Simulation summary

Task: estimate the PW6B95-D3(BJ)//ωB97X-D3(BJ) result for the gas-phase ligand exchange Ti(N(CH3)2)3Cp + AlH3 → TiH(N(CH3)2)2Cp + AlH2(N(CH3)2) (remark: not checked against measurements; the saddle lies below the separated products; part of the path wasn't followed, so the barrier may be higher).
Answer: transition-state enthalpy at 298 K (relative to the separated reactants, singlet path) -106.7 kJ/mol

Q: What does r2SCAN-D4//ωB97X-D3(BJ) give for the gas-phase ligand-exchange reaction MoF$_{6}$ + AlH(CH$_{3}$)$_{2}$ → MoHF$_{5}$ + Al(CH$_{3}$)$_{2}$F (remark: not checked against measurements)?
A: The transition-state enthalpy at 298 K (relative to the separated reactants, singlet path, step 1 of 2) is -14.5 kJ/mol.

Q: What does PW6B95-D3(BJ)//ωB97X-D3(BJ) give for the gas-phase silylation Ir(Me-amd)(CO)2 + SiH4 → Ir(SiH3)(CO)2 + HMe-amd (HMe-amd: N,N'-dimethylacetamidine, Me-amd: N,N'-dimethylacetamidinate) (remark: not checked against measurements)?
A: The transition-state enthalpy at 298 K (relative to the separated reactants, singlet path, step 1 of 2) is 41.3 kJ/mol.

Q: What does r2SCAN-D4//ωB97X-D3(BJ) give for the gas-phase oxidative-addition pathway from Ru(CO)$_{3}$ + CH$_{4}$ to RuH(CH$_{3}$)(CO)$_{3}$ (remark: the same calculation in ωB97M-V missed its lab check on activation energies; part of the path wasn't followed, so the barrier may be higher)?
A: The transition-state enthalpy at 298 K (relative to the separated reactants, singlet path) is -11.1 kJ/mol.

Task: estimate the r2SCAN-D4//ωB97X-D3(BJ) result for the reaction in which gaseous Ir(acac)(CO)$_{2}$ and BH$_{3}$ swap ligands to produce gaseous IrH(CO)$_{2}$ and BH$_{2}$OC(CH$_{3}$)(CHC(CH$_{3}$)(O)) (acac: acetylacetonate) (remark: not checked against measurements).
Answer: transition-state enthalpy at 298 K (relative to the separated reactants, singlet path, step 2 of 2) -45.9 kJ/mol

Task: estimate the r2SCAN-D4//ωB97X-D3(BJ) result for the gas-phase silylation Ir(acac)(cod) + SiH4 → Ir(SiH3)(cod) + Hacac (Hacac: acetylacetone (enol), acac: acetylacetonate, cod: 1,5-cyclooctadiene) (remark: not checked against measurements).
Answer: transition-state enthalpy at 298 K (relative to the separated reactants, singlet path, step 2 of 2) 53.9 kJ/mol

Q: What does PW6B95-D3(BJ)//ωB97X-D3(BJ) give for the gas-phase ligand-exchange reaction HfF$_{4}$ + Al(C$_{2}$H$_{5}$)$_{3}$ → Hf(C$_{2}$H$_{5}$)F$_{3}$ + Al(C$_{2}$H$_{5}$)$_{2}$F (remark: not checked against measurements; one step's saddle wasn't found in DFT)?
A: The transition-state enthalpy at 298 K (relative to the separated reactants, singlet path, step 2 of 2) is -54.5 kJ/mol.

Task: estimate the PW6B95-D3(BJ)//ωB97X-D3(BJ) result for the gas-phase ligand exchange MoF5 + BH3 → MoHF4 + BH2F (remark: not checked against measurements).
Answer: transition-state enthalpy at 298 K (relative to the separated reactants, doublet path, step 2 of 2) -60.4 kJ/mol